Simulation summary

With r²SCAN+rVV10, we obtain for defect chalcopyrite cadmium gallium sulfide in I-4, No. 82 a ρ_calc of 4.03 g/cc, an energy relative to competing phases of -30 meV atom⁻¹ and an atomisation energy per atom of 3.66 eV atom⁻¹. In experiments on it, the density is 4.03 g/cm³ (defect chalcopyrite). With DFT-HSE06, we obtain for Mn2Nd2Ca2O9 in P2_1/c, No. 14 a ρ_calc of 5.80 g/cc and an energy relative to competing phases of 19 meV atom⁻¹. Calculations on Nb7Cu3O19 in R-3c, No. 167 with r²SCAN+U yield a ρ_calc of 5.56 g/cc and an energy relative to competing phases of 29 meV atom⁻¹. Calculations on Pb2Gd22O35 in P2/m with DFT-r2SCAN yield a ρ_calc of 8.36 g/cc, an energy relative to competing phases of 53 meV atom⁻¹ and an atomisation energy per atom of 6.78 eV atom⁻¹.